DFT results

Crystal  Symmetry  Case  Functional  Remark  Result
gray selenium (Se)  -  neutral interstitial Li atom, 27-atom host supercell, chemical potentials taken from the elemental phases  PBE+D3(BJ)  doubtful  E_f -0.72 eV
trigonal ZnSiN2(11-20) surface  P3m1  4.6 Å thick  HSE06@PBE  -  theoretical bandgap energy 2.49 eV
InTaS2Se2  P21/c  As substituting for S, 25% As  PBE  doubtful: the average over energy may be far from the value at the Fermi level itself, and can even change the other way  density of states N(E) averaged over approximately EF ± 0.4 eV 0.343 states/eV per atom
rhombohedral PbSnSSe(11-20) surface  R3m  4.2 Å thick  HSE06@PBE  -  ionization energy 5.08 eV